Simulation summary

| Compound | Space group | Case | Method | Remark | Top optical phonon [cm⁻¹] | experiment |
|---|---|---|---|---|---|---|
| BaN2Zr | P4/nmm | - | GGA-PBEsol | without LO-TO splitting | 703 | - |
| Al2GaPt9 | P-3m1 | - | HSE06 hybrid DFT | without LO-TO splitting | 236 | - |
| C4Si3Ti | R3m | - | PET-OMAD-S (machine-learned potential) | without LO-TO splitting | 856 | - |
| BaCu2S2 | I41/amd | -3% biaxial strain parallel to (001), zero out-of-plane strain | r2SCAN meta-GGA | without LO-TO splitting | 404 | - |
| In7PAs6 | R3m | -2% uniaxial strain along [11-20] | r2SCAN meta-GGA | without LO-TO splitting | 318 | - |
| MgRuSc2 | P4/mmm | keeping the MgSc2Zr lattice | GGA-PBEsol | without LO-TO splitting | 264 | - |
| antiperovskite Mn4N | Pm-3m | +0.5% uniaxial strain along [001] | PET-OMat-S (machine-learned potential) | without LO-TO splitting | 617 | - |
| rhombohedral BiFeO3 | R3c | -1% biaxial strain in the (0001) plane | HSE06 hybrid DFT | without LO-TO splitting | 687 | unstrained BiFeO3 (R3c): highest zone-centre phonon = 598.84 cm⁻¹ (E mode, highest Raman-active mode) |
| Br2HLa | R3m | keeping the LaHCl2 lattice | HSE06+D3 | without LO-TO splitting | 1095 | - |
| MgS6Zn5 | P3m1 | - | r2SCAN meta-GGA | without LO-TO splitting | 404 | - |
| TaPt2 | Immm | - | HSEsol | without LO-TO splitting | 179 | - |
| AgF6Sn | P-1 | (001) plane strained biaxially by +3% | PET-OMAD-S (machine-learned potential) | without LO-TO splitting | 580 | - |
| Ru3RhSn8 | P422 | +2% biaxial strain in the (100) plane | HSE06 hybrid DFT | without LO-TO splitting | 229 | - |
| Mo4TaW | P-3m1 | - | GGA-PBEsol | without LO-TO splitting | 239 | - |
| Ba2BrInO3 | P4/nmm | (001) plane strained biaxially by +1% | r2SCAN+D3(BJ) | without LO-TO splitting | 589 | - |
| ClFeLiO6 | P312 | - | GGA-PBEsol | without LO-TO splitting | 768 | - |